Simulation summary

monoclinic ZrO2, lanthanum on the zirconium site paired with an oxygen vacancy, charge +2, spin 1/2, on the O site with 3 Zr at a mean 2.09 Å, about C1 symmetry, nucleus: Zr with 7 O at 2.04 to 2.25 Å, 2.21 Å from the atom with the most spin by PBEsol on HSE06 geometries (remark: the isotropic part lacks core polarization) => ⁹¹Zr anisotropic hyperfine coupling constant b (A∥ = a + 2b) 0.38 MHz